Computed values

We ran PET-OMAD-S (machine-learned potential) on trigonal AlGaIn2N4 [P3m1] and found that its arithmetic mean of the Voigt and Reuss shear moduli is 68.47 GPa, its modulus of elasticity (Hill average) is 178.8 GPa, its elastic tensor component C11 is 245.0 GPa, its elastic tensor component C12 is 106.5 GPa, its elastic tensor component C13 is 92.93 GPa and its elastic tensor component C33 is 306.9 GPa.
We ran MACE-MPA-0 (machine-learned potential) on InAl3BN5 [Cm] and found that its cell volume per atom is 10 A^3/atom.
When AlTi4Mo5 [P4/mmm] is calculated with PBEsol, the cell volume per atom is 15 A^3/atom.
When monoclinic C7H8N4Te [P2_1] is calculated with rVV10 (remark: doubtful: the cell isn't fully relaxed), the formation energy from the elements is 0.0 eV atom⁻¹.
We ran MACE-MPA-0 (machine-learned potential) on hexagonal Co4NbTa [P6_3mc] and found that its cell volume per atom is 13 A^3/atom.
We ran PBEsol on tetragonal GaMgNi2 [P4_2/mmc] and found that its mean density of states in a window of roughly ±0.4 eV centred on EF is 0.533 states/eV per atom and its maximum zone-centre vibrational frequency of the computational cell is 353.2 1/cm.
We ran HISS on InScN2 [P-3m1] and found that its average electron effective mass is 0.24 m_0.
We ran HISS on Au6Cd [R-3] and found that its calculated bandgap energy is 0.0 eV.
When trigonal ClCsGeO6 [P312] (+1.6% uniaxial strain parallel to [11-20]) is calculated with r2SCAN, the elastic strain energy is 1.631 meV/atom and the axial stress under uniaxial loading (tensile positive) is 2.432 GPa.
When Pd2AgCu3 [I4/mmm] is calculated with HSE06, the calculated bandgap energy is 0.0 eV.
We ran rev-vdW-DF2 on tetragonal carbon ditelluride (CTe2) [P4_2/mnm] and found that its calculated lowest direct bandgap is 1.371 eV.
We ran PET-MAD-S 1.6 (machine-learned potential) on CaSiF6 [R-3] and found that its elastic tensor component C44 is 35.53 GPa, its Poisson's ratio (Voigt–Reuss–Hill average) is 0.011, its longitudinal wave velocity of the polycrystalline aggregate is 3.754 km/s, its vt (polycrystal) is 2.640 km/s and its Debye characteristic temperature from elastic data is 359.6 K.
When hexagonal ScV2 [P6/mmm] ((0001) in-plane biaxial strain of +3%, no out-of-plane cell relaxation) is calculated with optPBE-vdW, the mean density of states in a window of roughly ±0.2 eV centred on EF is 1.038 states/eV per atom, the mean Fermi speed is 2.649 10⁵ m/s, the elastic strain energy is 24.86 meV/atom and the average in-plane stress (tensile positive) is 7.758 GPa.
When tetragonal CSi3Sn6 [I-4m2] is calculated with LAK (remark: doubtful), the mean density of states in a window of roughly ±0.2 eV centred on EF is 0.179 states/eV per atom.
We ran OFR2 on SbTeSe4 [C2/m] (C2/m order) (remark: doubtful: it includes the strain energy of another functional's geometry) and found that its relative energy vs. C2/c ordering is 0.724 meV/atom.
We ran MS2 on orthorhombic GeS4Sc2 [F222] and found that its calculated bandgap energy is 0.6 eV.